DFT results

Q: What does HSE06@PBE give for a free-standing 2D crystal of MoSTe (R3m) (layer count 1) (remark: doubtful)?
A: The valence band maximum below the vacuum level is 4.60 eV.

Q: What does SCAN give for the neutral Zn vacancy (VZn) (site 4 of 4) in MgZn₄O₅ (R3m) (simulation box of 30 atoms)?
A: The M_tot per cell is 1.998 Bohr magnetons and the maximum local spin moment is 0.256 Bohr magnetons.

Q: What does PBEsol give for a (0 0 1)-oriented orthorhombic BaCl₂ surface (Pnma) (t_film = 14.0 Å)?
A: The valence band maximum below the vacuum level is 6.63 eV.

Q: What does PBEsol give for the (0001) surface of ilmenite-type MnNiO3 (R-3) (13.7 Å film) (remark: not the ground state; doubtful)?
A: The WF is 5.06 eV.